First-principles data

1. AlN (aluminum nitride), Ti-Ca pair (Ti<sub>Al</sub>–Ca<sub>Al</sub>), charge +1, spin 1/2, about C1 symmetry, nucleus: N with 3 Al at 1.90 to 1.94 Å and 1 Ca at 2.21 Å, with the most spin: r2SCAN on HSE06 geometries C<sub>Q</sub>(¹⁴N) 4.49 MHz, spin-up minus spin-down electron count in the atom's Voronoi cell 0.684 electrons